Calculations on the reaction O-H* + MoCl5 → O-MoCl4* + HCl at a full inhibitor layer of butylphosphonic acid (bound by BuPO3H2 + OH* → PC4H10O3* + H2O; 3.4 per nm²) on amorphous SiO2 with 4.1 OH per nm² (1.45 nm² cell, gas at 10 Pa) with transition-state theory on optB88-vdW//r2SCAN+rVV10 (remark: not checked against measurements; a higher saddle may lie on the way; from a constrained structure, not a true saddle; one patch of a glass that a learned potential made; the slab has a lower form; with estimated vibrations) yield a log10 of the rate constant of the reaction from the adsorbed state in s⁻¹ (400 °C) of -9.8.
Calculations on a Ga$_\text{Al}$ center in alpha-aluminum oxide in R$\bar{3}$c (q = +1, S = 1/2, approximately C1 symmetry) with DD-PBE0 on HSE06 geometries yield a net spin on all the Al atoms of -0.03 electrons, a net spin on all the Ga atoms of 0.00 electrons and a net spin on all the O atoms of 1.02 electrons.
With RPBE ΔSCF on r2SCAN+rVV10 geometries, we obtain for a C atom (in C2H5; bonded to 2 H and C, and to 3 W of the surface) of reacted EtI (split into C2H5 (on W) and I (on W)) on bare W(110) (coverage 0.88 per nm²) (remark: its lab check passed, but had no case like this; other products may be lower) a core-level C 1s binding energy (from the Fermi level, calibrated to one measured line) of 284.99 eV.
Calculations on outdiffusion of boron at the RuAl(100) surface with Al termination (1.4 at./nm² of B, subsurface-to-surface migration between the most stable sites, starting depth up to 2.15 Å) with RPBE + harmonic transition-state theory on rescaled rev-vdW-DF2 geometries and vibrations (remark: not checked against measurements; metastable, as a structure with a displaced host atom lies lower) yield a log10 of the rate constant in s⁻¹ (200 °C) of 3.1, a log10 of the rate constant in s⁻¹ (300 °C) of 4.8 and a log10 of the rate constant in s⁻¹ (400 °C) of 6.0.
Calculations on an O atom (neighbours Ga at 1.84 Å (which has 3 O), Ga at 1.92 Å (5 O), Zn at 2.12 Å (4 O), In at 2.58 Å (6 O); 3.24 Å from the defect) at an O vacancy (charge +1; the missing O was bonded to 2 Ga and 1 Zn; nearest metals Ga at 1.9 Å, Ga at 1.9 Å, Zn at 2.8 Å, Ga at 3.2 Å and Ga at 3.3 Å) in amorphous In-Ga-Zn oxide (In:Ga:Zn = 1:3:2) with DFT-r2SCAN (remark: not checked against measurements; a learned potential made the glass; this form is never the stable one in HSE06) yield an isotropic ¹⁷O hyperfine coupling of -23.6 MHz, a principal ¹⁷O hyperfine value (smallest in size) of -6.4 MHz, a principal ¹⁷O hyperfine value (middle in size) of -6.7 MHz and a principal ¹⁷O hyperfine value (largest in size) of -57.5 MHz.
With HSE06 ΔSCF on r2SCAN+rVV10 geometries, we obtain for an N atom (bonded to 2 C and Zr) of intact adsorbed ZrCp(NMe2)3 on bare, unpassivated amorphous InGaZnO$_{4}$ (at a coverage of 0.86/nm²) (remark: its lab check passed, but had no case like this; one small patch, and a learned potential made the glass; at best metastable, as a reacted form is lower) a core-level N 1s binding energy (from the vacuum level of the adsorbate-free surface, calibrated to one measured line) of 403.35 eV.
Calculations on the gas-phase dissociative ionization e⁻ + OSiMe3 → SiMe3⁺ + O + 2 e⁻ (parent molecule: trimethylsiloxyl radical) with ωB97M-V//ωB97X-D3(BJ) (remark: not checked against measurements) yield a thermochemical threshold energy at 0 K of 11.11 eV.
Calculations on Sn on S's site in free-standing monolayer 1T-HfS2 with DFT-HSE06 (remark: depends on the cell's size; not checked against measurements) yield a formation energy when neutral (from α-Sn and α-S) of 4.57 eV.